Crystal	Space group	Case	Functional	Remark	Result
α-quartz silica	P3221, trigonal	substitutional As on the Si site neighboring substitutional B on the Si site (As_{Si}–B_{Si}), in its lowest form at each charge	DFT-HSE06	not checked against measurements	lowest eigenvalue of the elastic dipole tensor in charge state 0 (positive for lattice expansion) -5.0 eV; middle principal value of the elastic dipole tensor P_ij at q = 0 (positive = expands the crystal) -3.8 eV; elastic dipole tensor, max. principal value (q = 0, > 0 for expansion) 0.8 eV
splitting of surface-bound N2H4 into 2 surface-bound NH2 fragments on the (111) face of iridium already carrying 3.9 NH per square nanometer	-	1.03 nm² cell	harmonic transition-state theory on rev-vdW-DF2	this method missed its lab check on clean surfaces' barriers; the layer has a lower arrangement that the search missed; the search may have missed a lower arrangement of the layer	decadic logarithm of the forward rate coefficient in s⁻¹ at 200 °C 8.9; decadic logarithm of the forward rate coefficient in s⁻¹ at 300 °C 9.5; decadic logarithm of the forward rate coefficient in s⁻¹ at 400 °C 9.9; log10(k_rev/s⁻¹) at 300 °C, per site at unit coverages 2.9